First-principles data

r2SCAN+rVV10 gives NaCl-type AlN with Er substituting 33.3% of the cations (no applied stress, one SQS realization with cell contents Al₃₂Er₁₆N₄₈) (remark: not checked against measurements) a lattice constant a of 4.421 Å.